{"compound": "Sn3GeSi2N8", "space_group": "Pm", "system": "-2% biaxial strain in the (001) plane", "method": "DFT (PBEsol)", "calculated min. direct gap [eV]": 1.045}